DFT results

When ordered PdSe0.25S1.75 in P3m1, #156 is calculated with HSE06+D3(BJ) (remark: doubtful: it includes the strain energy of another functional's geometry), the energy of mixing from PdSe2 and PdS2 in the P-3m1 structure is 2.365 meV/atom.
When Pd1 S1 Se1 in P3m1, #156 is calculated with DFT (LDA) (remark: doubtful: it includes the strain energy of another functional's geometry), the energy of mixing from PdSe2 and PdS2 in the P-3m1 structure is 1.976 meV/atom.